Computed values

Task: estimate the transition-state theory on optB88-vdW//r2SCAN+rVV10 result for dimethylbis(methylcyclopentadienyl)hafnium adsorbed on clean (100) surface of TiN (1.78 nm² cell) (remark: not checked against measurements).
Answer: Arrhenius activation energy for molecular desorption (250 °C) 1.11 eV, lg(k$_{des}$/s⁻¹), molecular desorption, T = 150 °C 4.8, lg(k$_{des}$/s⁻¹), molecular desorption, T = 250 °C 7.4, lg(k$_{des}$/s⁻¹), molecular desorption, T = 350 °C 9.1 and lg(k$_{des}$/s⁻¹), molecular desorption, T = 450 °C 10.3

Task: estimate the transition-state theory on optB88-vdW//r2SCAN+rVV10 result for MoCl5 adsorbed on a full inhibitor layer of 1,3-diisopropylimidazol-2-ylidene (bound by IiPr → C9H15N2* + ½ H2; 2.0 per nm²) on clean Mo(110) (1.54 nm² cell) (remark: not checked against measurements; each molecule is taken to wait as the bound ion; the adsorbed precursor is ionized, so this holds only at about one per cell; the reference layer relaxed to a lower form; with estimated vibrations).
Answer: Arrhenius activation energy for molecular desorption (400 °C) 2.29 eV, lg(k$_{des}$/s⁻¹), molecular desorption, T = 250 °C -5.2, lg(k$_{des}$/s⁻¹), molecular desorption, T = 400 °C -0.3 and lg(k$_{des}$/s⁻¹), molecular desorption, T = 550 °C 2.8